Simulation summary

[HSE06 hybrid DFT] Hf5C4N (space group I4/m), (001) face, t_film = 9.2 Å: computed E_gap = 0.00 eV
[r2SCAN+SOC] TiRhPtPd (space group P-1): computed E_gap = 0.00 eV
[HSE06 hybrid DFT] Zr2Pd2Au (space group Cmcm), (001) face, t_film = 4.9 Å: computed E_gap = 0.00 eV
[HSE06 hybrid DFT] YNi2Cu (space group R-3m): computed E_gap = 0.00 eV
[HSE06 hybrid DFT] Sc4Rh2CoPd (space group R-3m), (10-10) face, t_film = 5.2 Å: computed E_gap = 0.00 eV
[r2SCAN meta-GGA] IrPd2Zn5 (space group I4/mmm), (100) face, t_film = 9.7 Å: computed E_gap = 0.00 eV
[PBEsol+DMFT] ZrV2Mn (space group Immm): computed E_gap = 0.00 eV
[HSE06+D3(BJ)] WReSSe3 (space group Pmn21), sheet, 2L: computed E_gap = 0.00 eV